DFT results

Q: What does DFT (r2SCAN) give for NaAlOSe (Pmc21)?
A: The closest Al–O contact distance is 1.75 Å, the closest Al–Se contact distance is 2.41 Å and the closest Na–O contact distance is 2.46 Å.

Q: What does r²SCAN+U give for Fe₅O₃F₇ (P1)?
A: The closest Fe–O contact distance is 1.84 Å and the closest Fe–F contact distance is 1.97 Å.

Q: What does DFT (r2SCAN) give for RhMnGe (Ima2)?
A: The closest Rh–Ge contact distance is 2.46 Å and the closest Mn–Ge contact distance is 2.60 Å.

Task: estimate the DFT (r2SCAN) result for ScY₂CaAs₄ (P2/m).
Answer: closest Sc–As contact distance 2.82 Å, closest Y–As contact distance 2.86 Å and closest Ca–As contact distance 2.91 Å

Task: estimate the DFT (r2SCAN) result for Be₄AuCu (F-43m).
Answer: Be–Be nearest-neighbor distance 2.18 Å, closest Au–Be contact distance 2.56 Å and closest Cu–Be contact distance 2.56 Å

Task: estimate the DFT (r2SCAN) result for AgCu₃ (C2/m).
Answer: Cu–Cu nearest-neighbor distance 2.49 Å and closest Cu–Ag contact distance 2.65 Å

Q: What does DFT (r2SCAN) give for Co₂MoNb₃ (Fmm2)?
A: The Co–Co nearest-neighbor distance is 2.47 Å, the closest Nb–Co contact distance is 2.57 Å and the closest Mo–Co contact distance is 2.59 Å.

Task: estimate the DFT (r2SCAN) result for Zn₂Pd₃Mn (Cmmm).
Answer: closest Pd–Zn contact distance 2.62 Å and closest Mn–Pd contact distance 2.69 Å

Task: estimate the DFT (r2SCAN) result for Ti3Al5 (Cmmm).
Answer: closest Ti–Al contact distance 2.74 Å and Al–Al nearest-neighbor distance 2.78 Å

Q: What does r²SCAN+U+rVV10 give for CuTl₂I₂F₂ (P-1)?
A: The closest Cu–F contact distance is 1.87 Å, the closest Tl–F contact distance is 2.67 Å and the closest Cu–I contact distance is 2.72 Å.

Task: estimate the DFT (r2SCAN) result for YBaGe₄N₇ (P6₃mc).
Answer: closest Ge–N contact distance 1.82 Å, closest Y–N contact distance 2.33 Å and closest Ba–N contact distance 3.10 Å

Task: estimate the DFT (r2SCAN) result for Li₂BiCO₇P (P2₁).
Answer: closest C–O contact distance 1.26 Å, closest P–O contact distance 1.54 Å, closest Li–O contact distance 1.91 Å and closest Bi–O contact distance 2.28 Å

Q: What does DFT (r2SCAN) give for Hf4Fe5Al (P4/mmm)?
A: The Fe–Fe nearest-neighbor distance is 2.40 Å, the closest Fe–Al contact distance is 2.54 Å and the closest Hf–Fe contact distance is 2.71 Å.

Q: What does DFT (r2SCAN) give for Cu₂Y₃B₂N₃ (I4/mmm)?
A: The closest B–N contact distance is 1.44 Å, the closest Cu–B contact distance is 2.19 Å and the closest Y–N contact distance is 2.33 Å.

Task: estimate the DFT (r2SCAN) result for In₆MgCa (P-6m2).
Answer: In–In nearest-neighbor distance 3.17 Å, closest Ca–In contact distance 3.28 Å and closest Mg–In contact distance 3.28 Å

Q: What does DFT (r2SCAN) give for RhLiKF₅ (C2/c)?
A: The closest Li–F contact distance is 1.85 Å, the closest Rh–F contact distance is 1.98 Å and the closest K–F contact distance is 2.58 Å.

Q: What does r²SCAN+rVV10 give for K3Bi2TiTe6 (C2/m)?
A: The closest Ti–Te contact distance is 2.88 Å, the closest Bi–Te contact distance is 3.12 Å and the closest K–Te contact distance is 3.44 Å.

Task: estimate the r²SCAN+rVV10 result for C₅H₁₃Cl₃N₂Zn (P2₁).
Answer: closest N–H contact distance 1.03 Å, closest H–C contact distance 1.09 Å, closest N–Zn contact distance 2.04 Å, closest H–Cl contact distance 2.16 Å and closest Zn–Cl contact distance 2.21 Å

Task: estimate the DFT (r2SCAN) result for Ag₂BaF₈ (I422).
Answer: closest Ag–F contact distance 1.92 Å and closest Ba–F contact distance 2.68 Å

Task: estimate the r²SCAN+rVV10 result for RaRb₆I₈ (Fm-3m).
Answer: closest Ra–I contact distance 3.52 Å and closest Rb–I contact distance 3.66 Å

Task: estimate the DFT (r2SCAN) result for NiTa₂Ge (P-1).
Answer: closest Ni–Ge contact distance 2.35 Å and closest Ta–Ni contact distance 2.58 Å

Q: What does r²SCAN+rVV10 give for LaSrTeSe (R3m)?
A: The closest La–Se contact distance is 3.09 Å, the closest Sr–Se contact distance is 3.10 Å and the closest La–Te contact distance is 3.23 Å.

Task: estimate the DFT (r2SCAN) result for VOs₃K₂O₁₂ (Cm).
Answer: closest V–O contact distance 1.73 Å, closest Os–O contact distance 1.80 Å and closest K–O contact distance 2.71 Å

Q: What does DFT (r2SCAN) give for GaCe₂LiS₅ (Cmc2₁)?
A: The closest Ga–S contact distance is 2.27 Å, the closest Li–S contact distance is 2.44 Å and the closest Ce–S contact distance is 2.80 Å.